DFT results

* Hf2O3Se [P21/c]: r2SCAN shear modulus G 77 GPa, E-modulus 194 GPa